Simulation summary

Calculations on V3Rh in contact with InGaAs2(001) with r2SCAN with HSE06 band edges (remark: this method failed its lab check) yield an Ec − EF at the interface of 0.17 eV and an EF − Ev at the interface of 0.35 eV.
Calculations on P-6m2 LiPd(10-10) on F-43m BeTe(110) with r2SCAN+rVV10 with HSE06 band edges (remark: this method failed a lab check: a barrier's change between two metals on one substrate) yield an Ec − EF at the interface of 1.64 eV and an EF − Ev at the interface of 0.75 eV.
Calculations on GdSi on Si(001), with segregated Y with r2SCAN with HSE06 band edges (remark: this method failed its lab check; 4f levels left out) yield an Ec − EF at the interface of 0.33 eV and an EF − Ev at the interface of 0.79 eV.
Calculations on NbIr on 3C-SiC(110) with r2SCAN with HSE06 band edges (remark: this method failed its lab check) yield an Ec − EF at the interface of 0.77 eV and an EF − Ev at the interface of 1.45 eV.
Calculations on Pd(111) on LaAlO3(11−20) (rhombohedral perovskite structure) with r2SCAN+rVV10 with HSE06 band edges yield an Ec − EF at the interface of 2.26 eV.
Calculations on C2/m NbAs2(20-1) on Pnma InSbS3(001) with r2SCAN+rVV10 with HSE06 band edges (remark: this method failed a lab check: a barrier's change between two metals on one substrate) yield an Ec − EF at the interface of 0.45 eV and an EF − Ev at the interface of 1.70 eV.
Calculations on VNi2Ga in contact with 4H-SiC(000-1) with r2SCAN with HSE06 band edges (remark: this method failed its lab check) yield an Ec − EF at the interface of 1.41 eV and an EF − Ev at the interface of 1.73 eV.
Calculations on P4/mbm Nb3B2(100) on Fm-3m BaF2(110) with r2SCAN+rVV10 with HSE06 band edges (remark: this method failed a lab check: a barrier's change between two metals on one substrate) yield an Ec − EF at the interface of 2.79 eV and an EF − Ev at the interface of 6.05 eV.
Calculations on WSi2N4 monolayer contacted by RuAl(110) with r2SCAN+rVV10 with HSE06 band edges (remark: this method failed a lab check: a barrier's change between two contacts, against spectra) yield an Ec − EF at the interface of 1.243 eV and an EF − Ev at the interface of 1.451 eV.
Calculations on Pm-3m ScRh3(111) on P42/m La2Pd2O5(110) with r2SCAN+rVV10 with HSE06 band edges (remark: this method failed a lab check: a barrier's change between two metals on one substrate) yield an Ec − EF at the interface of 0.65 eV and an EF − Ev at the interface of 2.21 eV.
With r2SCAN+rVV10 with HSE06 band edges, we obtain for Pnma Pt2Ge3(001) on Fm-3m CdO(100) (remark: this method failed a lab check: a barrier's change between two metals on one substrate) an Ec − EF at the interface of -1.30 eV and an EF − Ev at the interface of 2.18 eV.
Calculations on the Re(0001)/LiNbO3(11−20) interface with r2SCAN+rVV10 with HSE06 band edges yield an Ec − EF at the interface of 1.24 eV.
With r2SCAN+rVV10 with HSE06 band edges, we obtain for α-In2Se3 monolayer (tetrahedral In down) contacted by Y(0001) (remark: the sheet didn't stay whole; this method failed a lab check: a barrier's change between two contacts, against spectra) an Ec − EF at the interface of 0.334 eV and an EF − Ev at the interface of 1.204 eV.
With r2SCAN with HSE06 band edges, we obtain for Sb on CdSe(000-1) (remark: this method failed a lab check: a barrier's change between two contacts on one III–V crystal; this method failed a lab check: a barrier's change between two nitrides or other such compounds on Si or Ge) an Ec − EF at the interface of 0.91 eV and an EF − Ev at the interface of 0.51 eV.
With r2SCAN+rVV10 with HSE06 band edges, we obtain for Pm-3n Nb3Te(100) on Pnma Sb2Se3(100) (remark: this method failed a lab check: a barrier's change between two metals on one substrate) an Ec − EF at the interface of 0.34 eV and an EF − Ev at the interface of 1.00 eV.
With r2SCAN with HSE06 band edges, we obtain for NiGe in contact with 6H-SiC(000-1) (remark: this method failed its lab check) an Ec − EF at the interface of 1.66 eV and an EF − Ev at the interface of 1.25 eV.
With r2SCAN with HSE06 band edges, we obtain for V3Si on Si(111), with segregated Ca (remark: this method failed its lab check) an Ec − EF at the interface of 0.26 eV and an EF − Ev at the interface of 0.86 eV.
With r2SCAN with HSE06 band edges, we obtain for TiSi2 in contact with Si(001), with interfacial Se (remark: this method failed its lab check) an Ec − EF at the interface of 0.46 eV and an EF − Ev at the interface of 0.66 eV.
With r2SCAN+rVV10 with HSE06 band edges, we obtain for the TiN(001)/AlN(11−20) interface an Ec − EF at the interface of 2.41 eV.
Calculations on P63/mmc PtSb(10-10) on P63/mmc WSe2(0001) with r2SCAN+rVV10 with HSE06 band edges (remark: this method failed a lab check: a barrier's change between two metals on one substrate) yield an Ec − EF at the interface of 0.88 eV and an EF − Ev at the interface of 0.54 eV.
Calculations on Gd in contact with InGaP2(001) with r2SCAN with HSE06 band edges (remark: this method failed a lab check: a barrier's change between two contacts on one III–V crystal; this method failed a lab check: a barrier's change between two nitrides or other such compounds on Si or Ge; 4f levels left out) yield an Ec − EF at the interface of 0.46 eV and an EF − Ev at the interface of 1.27 eV.
Calculations on Fm-3m Pt(111) on Pnnm In4Se3(010) with r2SCAN+rVV10 with HSE06 band edges (remark: this method failed a lab check: a barrier's change between two metals on one substrate) yield an Ec − EF at the interface of 0.18 eV and an EF − Ev at the interface of 0.44 eV.
With r2SCAN with HSE06 band edges, we obtain for YPt2 in contact with Si(111) (remark: this method failed its lab check) an Ec − EF at the interface of 0.56 eV and an EF − Ev at the interface of 0.56 eV.
Calculations on P4/mmm NbRu(101) on Pnma GeS(100) with r2SCAN+rVV10 with HSE06 band edges (remark: this method failed a lab check: a barrier's change between two metals on one substrate) yield an Ec − EF at the interface of 0.71 eV and an EF − Ev at the interface of 0.98 eV.